Calculated properties

crystal; system; functional; remark; ground-state QTAIM charge of Hf [e]; QTAIM charge of Hf in the presence of the core hole, including the hole's charge [e]
a-HfO₂ (6.7 OH/nm²); "surface Hf atom (bonded to 6 O, and to O of the adsorbate; 3.2 Å below the adsorbate-free surface's top heavy atom) beside reacted HCOOH (split into CHO2 (on Hf) and H (on O)), coverage 0.84 per nm²"; r²SCAN on r²SCAN+rVV10 geometries; "one small patch, and a learned potential made the glass; other products may be lower"; 2.65; 2.80